Computed values

bulk monoclinic (P21/c) Hf0.5Zr0.5O2, ordered alloy, clamped to the polar phase's lattice in its (001) plane, twofold axis a along the polar phase's long axis
functional: PBEsol on r2SCAN+rVV10 geometries
remark: not checked against measurements
energy relative to the polar phase at that lattice: -49 meV per formula unit

In segregated at the Σ9 (114)[1-10] symmetric tilt grain boundary in bcc Mo, one solute atom per 0.84 nm²
functional: r²SCAN
remark: only its sign was checked against measurements
Rice-Wang ΔW_sep per solute, most favorable free-surface site on either side of the fracture (< 0 embrittling): -1.36 eV
W_sep(segregated) − W_sep(clean), solute at the lowest-energy site on either fracture surface: -0.26 J/m^2